Na3Sc3Ag6As4P2 (space group P321) was studied in GGA-PBE, where its formation energy referenced to the P-62m phases of NaScAg2As2 and NaScAg2P2 equals -2.430 meV per atom.

Within GGA-PBE, NaScAg2AsP (space group P321) is found to have a formation energy referenced to the P-62m phases of NaScAg2As2 and NaScAg2P2 of 7.232 meV per atom.